Simulation summary

crystal	system	functional	remark	IE of occupied level 37, numbered from the top with degenerate levels merged [eV]
gaseous Ir(iPr-amd)(CO)2	name: dicarbonyl(N,N'-diisopropylacetamidinato)iridium	G0W0@ωB97X-D3(BJ)//ωB97X-D3(BJ)	not checked against measurements	34.0